evGW0 predicts that AsTeI [P3m1] has a calculated bandgap energy of 1.31 eV.